DFT results

Within r²SCAN+rVV10, the Sb4 Sc5 Te1(310) surface in I4/m, No. 87 (outermost layer Sb4 Sc5 Te1, subsurface Sb4 Sc5 Te1) is found to have a tensile surface stress averaged over directions of 1.5 N/m.